[r2SCAN+rVV10] NiNb4Se8 in P6_3/mmc, no. 194: V/N = 20.0 A^3/atom
[DFT (r2SCAN)] Ca3PdGe3 in Cmcm, no. 63: V/N = 22.5 A^3/atom
[r2SCAN+rVV10] ScAsTe in Pnma: V/N = 22.2 A^3/atom
[r2SCAN+rVV10] CaHg2Te3 in Cc: V/N = 37.7 A^3/atom